DFT results

r2SCAN run on YInO3 (space group P63cm), Li substituting for In, 1 in 6 finished: energy of substitution = 3.78 eV
MACE-MPA-0 (machine-learned potential) run on Ti8CN3 (space group P-4m2), B substituting for N (site 1 of 2), 1 in 6 finished: energy of substitution = 3.06 eV
HSE06 run on hafnium cobalt germanide (HfCo4Ge6) (space group I-42m), Sb_Ge (site 1 of 2), 1 in 18 finished: energy of substitution = 0.90 eV
r²SCAN+rVV10 run on Hg2Zn3Se3Te2 (space group Cm), Mg_Zn (site 1 of 3), 1 in 9 (remark: doubtful: it includes the strain energy of another functional's geometry) finished: energy of substitution = -0.91 eV
HSE06 run on LaYSeS (space group R3m), Hf_Y, 1 in 7 finished: energy of substitution = 2.14 eV
PBEsol run on MgSnPAs (space group I212121), Bi substituting for Sn, 1 in 8 finished: energy of substitution = 1.21 eV
r²SCAN+D3(BJ) run on Zn3N2 (space group Ia-3), Ga substituting for Zn, 1 in 24 (remark: doubtful) finished: energy of substitution = 0.26 eV
BEEF-vdW run on 2H-NbSe2, P_Se, 1 in 36 (remark: doubtful: it includes the strain energy of another functional's geometry) finished: energy of substitution = 0.73 eV
SevenNet-l3i5 (machine-learned potential) run on TiAuIn2 intermetallic (space group P4/mmm), Ga_In, 1 in 16 finished: energy of substitution = -0.43 eV
PET-MAD-S 1.6 (machine-learned potential) run on Pd3Te8 (space group R-3), Pt substituting for Pd, 1 in 9 finished: energy of substitution = -0.12 eV
HSE06 run on Ti4Fe3Ni intermetallic (space group Pmmm), Zr_Ti (next to 8 Fe), 1 in 16 finished: energy of substitution = 0.79 eV
PBEsol run on Ba4Mg3Ag intermetallic (space group P4/mmm), In_Mg (14-fold site), 1 in 12 (remark: doubtful) finished: energy of substitution = -0.82 eV
r2SCAN run on Ni2SiO4 spinel, Ag_Ni, 1 in 8 finished: energy of substitution = 3.49 eV
PBEsol run on ordered PbS0.4Te0.6 (space group C2/m), As_Te (site 1 of 2), 1 in 9 finished: energy of substitution = 1.26 eV
HSE06 run on Y2IrNi3Ga4 (space group C222), Cu substituting for Ni (4-fold site), 1 in 9 finished: energy of substitution = 0.57 eV
PET-OMAD-S (machine-learned potential) run on molybdenum nitride (MoN) (space group P3m1), La_Mo, 1 in 18 finished: energy of substitution = 1.37 eV
LDA run on strontium hafnium tin oxide (Sr2HfSnO6) (space group I4/m), Pb_Sn, 1 in 4 (remark: doubtful: it includes the strain energy of another functional's geometry) finished: energy of substitution = 3.09 eV
SG4 run on Ir4PtAl5 intermetallic (space group P4/mmm), Ge_Al (next to 8 Ir), 1 in 20 (remark: doubtful: it includes the strain energy of another functional's geometry) finished: energy of substitution = 1.85 eV
TM run on wurtzite-derived Zn2PN3, Pb_Zn, 1 in 12 (remark: doubtful: it includes the strain energy of another functional's geometry) finished: energy of substitution = 3.33 eV
HSE06 run on Cd2Zn2S3Te (space group P3m1), Bi_Te (next to 1 Cd and 3 Zn), 1 in 6 (remark: doubtful: it includes the strain energy of another functional's geometry) finished: energy of substitution = 2.11 eV
PET-OMat-S (machine-learned potential) run on Zr4MoIr3 intermetallic (space group I4/mmm), Ru_Ir (site 2 of 2), 1 in 12 finished: energy of substitution = 0.43 eV
PBEsol run on Ca3Cu2Al7 (space group C2/m), Pd substituting for Cu, 1 in 6 finished: energy of substitution = -1.26 eV
HSE06 run on UV2 intermetallic (space group Fd-3m), La_U, 1 in 8 finished: energy of substitution = 1.76 eV
PET-OMat-S+D3(BJ) (machine-learned potential) run on scheelite HfGeO4, Re_Hf, 1 in 10 finished: energy of substitution = 8.78 eV